Calculated properties

Fe4V3O13 (Cm)
functional: r2SCAN+U
formation enthalpy: -1.92 eV/atom